## ordered PbS0.25Se0.25Te0.5 (Pmm2, orthorhombic)
HSE results
theoretical minimum vertical band gap: 0.805 eV
m_h* (harmonic average over directions): 0.120 m₀

## NaZnAs (P63/mmc, hexagonal)
mBEEF results
theoretical minimum vertical band gap: 0.835 eV

## Na2HfBrI5 (I4mm, tetragonal)
r2SCAN+SOC results
theoretical minimum vertical band gap: 2.101 eV

## RbPbIrH6 (F-43m, cubic)
TASK results
theoretical minimum vertical band gap: 3.410 eV

## LuSi2TaO8 (I-4m2, tetragonal)
r²SCAN results
theoretical minimum vertical band gap: 4.114 eV

## SrTiP2O8 (P-3, trigonal)
HISS+SOC results
theoretical minimum vertical band gap: 5.331 eV
arithmetic mean of the Voigt and Reuss shear moduli: 29.86 GPa
aggregate Young's modulus Y (VRH): 74.01 GPa
elastic stiffness constant C11: 90.27 GPa
elastic stiffness constant C12: 4.65 GPa
elastic stiffness constant C13: 40.46 GPa

## KScO2 (P4/nmm, tetragonal)
HSE results
theoretical minimum vertical band gap: 5.174 eV

## stannite Cu2ZnSiTe4 (I-42m), +1.5% uniaxial strain along [110], other dimensions held
HSE results
theoretical minimum vertical band gap: 1.066 eV
E_strain: 1.595 meV atom⁻¹
tension-positive uniaxial stress: 1.362 GPa
experimental value: unstrained Cu2ZnSiTe4 (stannite, I-42m): band gap = 1.47 eV (300 K, direct)

## fluorine (Fmmm, orthorhombic), at p = 3 GPa
HSE06+D3 results
remark: doubtful: two programs disagree under rVV10
theoretical minimum vertical band gap: 5.519 eV

## CsRbAgSb (P21/m, monoclinic)
B3LYP results
theoretical minimum vertical band gap: 2.143 eV

## ordered ZnS0.25Se0.75 (P-43m, cubic), at p = 4 GPa
mBJ results
theoretical minimum vertical band gap: 3.150 eV

## orthorhombic CaZrO3 (Pnma)
r2SCAN-L results
theoretical minimum vertical band gap: 4.204 eV

## CdHfN2 (R-3m, rhombohedral), ε_biax = +0.8% in the (0001) plane
WC results
theoretical minimum vertical band gap: 2.029 eV

## Cs2AgTaSe4 (Fddd, orthorhombic), [010] axis strained uniaxially by +2%
optPBE-vdW results
theoretical minimum vertical band gap: 2.200 eV

## NOBrF4 (I4cm, tetragonal), at p = 3 GPa
vdW-DF-cx results
theoretical minimum vertical band gap: 1.479 eV

## ordered In0.5Al0.5P0.75As0.25 (P-4m2, tetragonal), at the lattice parameters of In2Ga2P3As
HSE12s results
theoretical minimum vertical band gap: 1.892 eV

## GeAs2Te4 (R-3m, rhombohedral), [1-100] axis strained uniaxially by -1.2%
r2SCAN+rVV10+SOC results
theoretical minimum vertical band gap: 0.318 eV

## Ag2CdSnS2Se2 (Fmm2, orthorhombic)
r²SCAN results
theoretical minimum vertical band gap: 0.318 eV

## ZrPdSn (F-43m, cubic), ε_biax = -1% in the (111) plane
evGW@r2SCAN results
theoretical minimum vertical band gap: 1.671 eV

## silver aluminum sulfide (R-3m, rhombohedral), [1-100] axis strained uniaxially by -2.4%
HSE results
theoretical minimum vertical band gap: 3.063 eV
E_strain: 3.545 meV atom⁻¹
tension-positive uniaxial stress: -2.240 GPa
experimental value: unstrained AgAlS2 (chalcopyrite, I-42d): band gap = 3.13 eV

## Na2HgBr2I2 (P1)
HSE03+SOC results
theoretical minimum vertical band gap: 3.033 eV
m_h* (harmonic average over directions): 1.231 m₀

## In2Ga3As4Sb (Cm)
LC-ωPBE results
theoretical minimum vertical band gap: 5.336 eV

## BaCdOTe (P63mc, hexagonal)
HSE results
theoretical minimum vertical band gap: 2.500 eV

## MgAsO3 (R-3, rhombohedral)
TASK results
theoretical minimum vertical band gap: 3.036 eV